Calculated properties

* ordered Mg0.5Cd0.5Te (space group Cm, monoclinic), Cd-on-Te antisite (Cd_Te): DD-RSH-CAM (remark: further charges may be stable) (+2/0) transition level above the valence band 1.66 eV, (+2/0) transition level below the conduction band 1.27 eV, (0/-1) acceptor level above the valence band 2.50 eV, (0/-1) acceptor level below the conduction band 0.43 eV
* HfSiO4 (space group I41/amd), B on Si's site next to N on O's site: PBE0 (remark: B_Si–N_O(+4) has rearranged away from the named sites) (+4/+3) transition level above the valence band 1.48 eV